DFT results

Formula & Symmetry & Functional & Remark & Energy of formation [eV per atom] \\
\hline
V4Co4SiGe3 & P-43m & LDA & doubtful: it includes the strain energy of another functional's geometry & -0.47 \\
NbVBr6 & Fm-3m & MS0 & - & -0.90 \\